| Compound | System | Theory | Remark | ⁶⁷Zn quadrupole coupling constant (C_Q) [MHz] | Electric-field-gradient (EFG) asymmetry η |
|---|---|---|---|---|---|
| amorphous phase of InGaZnO4 (270 K/ps quench) | Zn atom (bonded to 4 O; 3.59 Å from the defect) at interstitial H (charge +1; as a hydroxyl; nearest metals Zn at 2.3 Å, In at 2.6 Å, Ga at 2.6 Å, Zn at 2.7 Å and In at 3.0 Å) | r2SCAN | such values missed their lab check; a learned potential made the glass | 16.7 | 0.54 |